Computed values

| formula | space group | case | method | computed energy gap [eV] |
|---|---|---|---|---|
| Fe₅CoRh₂ | I4/mmm, no. 139 | (001) plane strained biaxially by -2.25%, remaining dimensions unchanged | HISS | 0.00 |